Calculated properties

Formula & Space group & System & Functional & Remark & Local spin population from Voronoi analysis [electrons] \\
\hline
monoclinic HfO2 & P21/c & Ba on Hf's site next to Ti on Hf's site, charge -1, spin 1/2, about C1 symmetry, nucleus: Hf with 7 O at 1.98 to 2.31 Å, 2.23 Å from the atom with the most spin & PBEsol on HSE06 geometries & this charge is never the stable one & -0.009 \\
tetragonal zirconium silicate & #141 & nearest-neighbor Al$_{\mathrm{Si}}$–Al$_{\mathrm{Si}}$ pair, charge -1, spin 1/2, about Cs symmetry, nucleus: Si with 4 O at 1.62 to 1.63 Å, 3.55 Å from the atom with the most spin, mean of 2 alike & HSE06 & this charge is never the stable one & 0.000 \\
wurtzite aluminum nitride & #186 & Sr$_{\mathrm{Al}}$ defect, charge 0, spin 1/2, about Cs symmetry, nucleus: Al with 4 N at 1.85 to 1.90 Å, 1.9 Å from the atom with the most spin, mean of 2 alike & r2SCAN on HSE06 geometries & - & -0.006 \\
diamond cubic silicon & #227 & nearest-neighbor Se$_{\mathrm{Si}}$–Ni$_{\mathrm{i}}$ pair, charge +1, spin 1/2, about Cs symmetry, nucleus: Si with 3 Si at 2.33 to 2.34 Å and 1 Se at 2.49 Å, with the most spin & PBEsol on HSE06 geometries & probably depends on the cell's size & 0.105 \\
beta-silicon carbide & - & nearest-neighbor P$_{\mathrm{Si}}$–Vac$_{\mathrm{Si}}$ pair, 3C polytype, charge 0, spin 3/2, about Cs symmetry, nucleus: Si with 4 C at 1.84 to 1.90 Å, 3.72 Å from the atom with the most spin, mean of 2 alike & DD-PBE0 on HSE06 geometries & - & 0.010 \\
zinc-blende gallium phosphide & #216 & nearest-neighbor Vac$_{\mathrm{Ga}}$–H$_{\mathrm{i}}$ pair, charge 0, spin 1, about C3v symmetry, nucleus: Ga with 4 P at 2.36 to 2.38 Å, 2.36 Å from the atom with the most spin, mean of 6 alike & r2SCAN on HSE06 geometries & - & 0.015 \\
β-silicon nitride & - & nearest-neighbor Al$_{\mathrm{Si}}$–Si$_{\mathrm{N}}$ pair, charge +1, spin 1/2, on the N site with 3 Si at a mean 1.73 Å, about C1 symmetry, nucleus: Si with 4 N at 1.71 to 1.76 Å, 4.13 Å from the atom with the most spin & DD-PBE0 on HSE06 geometries & this charge is never the stable one & 0.008 \\
HfSiO4 & I41/amd & Al on Si's site next to Ti on Hf's site, charge +2, spin 3/2, about C1 symmetry, nucleus: Hf with 8 O at 2.05 to 2.31 Å, 4.05 Å from the atom with the most spin & r2SCAN on HSE06 geometries & - & -0.013 \\